First-principles data

α-quartz O₂Si, Al-Sn pair (AlSi–SnSi), μ_tot(q = +1) = 2 μB, μ_tot(q = 0) = 1 μB, q = 0 in a metastable atomic configuration
functional: r²SCAN
remark: one charge would lose its carrier to a band; depends on the cell's size; this method missed its lab check
transition level above valence band (+1/0): -0.20 eV
transition level below conduction band (+1/0): 6.81 eV

solid Pt(C8H5F3NO)2 (C8H5F3NO has SMILES [O-]C(=Cc1ccccn1)C(F)(F)F), molecular crystal, SG P1̄, 2 f.u./primitive cell
functional: r2SCAN+rVV10//rev-vdW-DF2
remark: the same calculation in rev-vdW-DF2 missed its lab check on differences between like compounds
sublimation enthalpy at 298 K: 158.6 kJ/mol

OH adsorbed on 4H-SiC(000-1), with one H on each top C atom, coverage 1.02 per nm², intact
functional: r2SCAN+rVV10
remark: a bond of the surface opens
deformation energy of the surface: 3.98 eV
deformation energy of the adsorbate: 0.01 eV
interaction energy of the deformed adsorbate and surface: -5.55 eV
nonlocal dispersion term of the adsorption energy: -0.05 eV
zero-point energy change on adsorption: 0.15 eV
highest harmonic wavenumber of the adsorbate: 3851 cm-1

bare Si(001)-2×1, gain peak (mostly the antisymmetric stretch of H bonded to Ge and Si) in the infrared difference spectrum (after less before, reacting groups only, field normal to the surface, 20 cm-1 line width) of the step Ge2H6(g) → Ge2H5* + H* (at the two atoms of one dimer (bare Si and bare Ge)), cell area 2.4 nm²
functional: r2SCAN+rVV10
remark: not checked against measurements; the product may have lower forms
infrared intensity gained (per cell, as that of one line of the same height): 140 km/mol

Ga on Si's site near the interface of SiO2 on the polar faces of Al0.25Ga0.75N, 2.0 Å into the amorphous SiO2 from interface 2, the N face, (000-1), of Al0.25Ga0.75N against SiO2, at a site bonded to 1 N + 3 O, Fermi level at the VBM of Al0.25Ga0.75N, against α-Ga and Si
functional: r²SCAN
remark: one site in one model; not checked against measurements
formation energy (charge 0): 4.14 eV
formation energy (charge -1): 4.81 eV

RuAl [Pm-3m], Re on Al's site
functional: optB86b-vdW on r2SCAN geometries
remark: not checked against measurements
solution energy (against bulk Re and bulk Al): 1.02 eV

AsNb [I4₁md], freestanding (100) thin film (t = 1.73 nm), 10-layer slab
functional: RPBE on rescaled r2SCAN geometries
remark: functionals differ widely on its moments
largest atomic magnetic moment: 0.33 μB
lowest atomic magnetic moment (negative if opposed to the largest): -0.06 μB
net sum of the atomic magnetic moments (per 40-atom cell): 0.66 μB

Ga dangling bond (backed by two As and one O) with added O near the interface of Al2O3 on cation-terminated In0.5Ga0.5As(001), 0.4 Å deep in In₀.₅Ga₀.₅As, from interface 1 at its cation-terminated top (001) face bordering Al₂O₃
functional: TASK
remark: one site in one model; a metastable level in HSE06; a lower structure may be missing; the passivant also bonds to other atoms; the same calculation in HSE06 missed its lab check
transition level above valence band of In0.5Ga0.5As (+1/0): 0.17 eV

an adlayer of atomic C on Rh(100), 1.16 nm² cell
functional: r2SCAN+rVV10//rev-vdW-DF2
mean formation energy per adsorbate (0.9 per nm², against CH4(g) and H2(g)): 0.63 eV
mean formation energy per adsorbate (3.4 per nm², against CH4(g) and H2(g)): 0.69 eV
mean formation energy per adsorbate (5.2 per nm², against CH4(g) and H2(g)): 0.85 eV
mean formation energy per adsorbate (6.9 per nm², against CH4(g) and H2(g)): 0.94 eV
mean formation energy per adsorbate (8.6 per nm², against CH4(g) and H2(g)): 1.14 eV
mean formation energy per adsorbate (10.3 per nm², against CH4(g) and H2(g)): 1.26 eV

Ru substituting for Si at the coincidence interface of Si-terminated CoSi2(111) with Ru(0001), substitution at the most open Si site, coverage one solute per 0.86 nm², 7:13 surface-cell coincidence, twist 5.2°, Ru strained 2%/2%
functional: r²SCAN
remark: not checked against measurements; an idealized interface, with no sites tried inside the Ru
segregation energy from a substitutional site in bulk CoSi2 (negative if bound): 0.29 eV

aqueous PAA + HF oxidation of the Si–Ge bond of SiH₂(GeH₃)–GeH₃, a SiGe cluster model, microsolvated with 3 more H2O, 1 mol/L etchant, pre-formed etchant complex, alternative route, oxidation in several steps
functional: r2SCAN-D4/SMD//B3LYP-D4
remark: this method missed its lab check; rough, as a constrained structure stands in for a saddle; ωB97M-V's barriers for Ge and SiGe are far above those from measured etch rates
Gibbs energy barrier at 25 °C (largest rise from the reactants or any minimum reached first): 86.4 kJ/mol

a-In–Ga–Zn–O with cation ratio In:Ga:Zn = 3:1:2, In atom (bonded to 6 O; to 5 O without the defect; 3.61 Å from the defect) at an O vacancy (charge +2; the missing O was bonded to 1 In, 1 Ga and 1 Zn; nearest metals Zn at 1.8 Å, Ga at 2.0 Å, In at 2.6 Å, In at 3.3 Å and In at 3.4 Å)
functional: HSE06 on r2SCAN geometries
remark: such values missed their lab check, which had only other elements; a learned potential made the glass; the structure isn't a minimum in HSE06
quadrupole coupling C_Q of ¹¹⁵In: -265 MHz

indium zinc oxide (amorphous, 1 In per 5 Zn), H atom (neighbours Zn at 1.60 Å (which has 2 O), Zn at 1.79 Å (4 O), Zn at 2.22 Å (3 O); nearest O at 2.30 and 2.31 Å) at an O vacancy with one H 2.3 Å away (charge -1; as H on metal; the missing O was bonded to 1 In and 4 Zn; the metals nearest to the vacant site are Zn at 1.5 Å, Zn at 1.7 Å, Zn at 2.0 Å, Zn at 2.4 Å and In at 2.4 Å)
functional: r²SCAN
remark: such values missed their lab check, which had only other elements; a learned potential made the glass; it may ionize in a larger cell; metals trap two of the electrons, and in HSE06 such forms are almost never as stable as charge +1
quadrupole coupling C_Q of ²H: 0.053 MHz
field-gradient asymmetry η: 0.42

bare CoSi2(111), ending in a Si-Co-Si trilayer, ordered monolayer of the phosphonic acid C6H7O3P (R-PO(OH)2 → RPO3H* + ½ H2, R = phenyl)
functional: BEEF-vdW on rev-vdW-DF2 geometries
remark: this kind of calculation missed its lab check; at one density or more, a proton has passed between the heads, so the equation gives their average form; at one density or more, includes a rearrangement of the surface
packing density with the lowest energy per molecule (out of 3.28 and 4.1): 4.10 molecules/nm²

w-Al₀.₆₇Sc₀.₃₃N:(Hf,C) with Hf substituting 8.33% of cations and C substituting 8.33% of anions, fully relaxed, single Al₂₈Sc₁₆Hf₄C₄N₄₄ SQS
functional: r²SCAN
remark: not checked against measurements
lattice constant a: 3.340 Å
lattice constant c: 4.948 Å

clean (1̄11) surface of ZrO₂ in the monoclinic phase, band of the umbrella of CH3 bonded to N (mixed with the antisymmetric deformation of CH3 bonded to N; antisymmetric deformation of CH3 bonded to Si; 2 modes per cell) at the reacting site after the step SiMe3(NMe2) → SiMe3* + NMe2*, cell area 1.3 nm²
functional: rev-vdW-DF2
remark: not checked against measurements; the product may have lower forms
infrared intensity (per cell, field normal to the surface): 1.4 km/mol